{"compound": "S on As's site with added H near the interface of Al2O3 on As-terminated In0.5Ga0.5As(001)", "system": "4.0 Å beneath the top (001) surface of In₀.₅Ga₀.₅As, As-terminated, in contact with Al₂O₃, interface 1", "method": "r2SCAN meta-GGA", "remark": "one site in one model; one charge is only metastable; the same calculation in HSE06 missed its lab check", "(+1/0) charge transition level above the VBM of In₀.₅Ga₀.₅As [eV]": -0.58}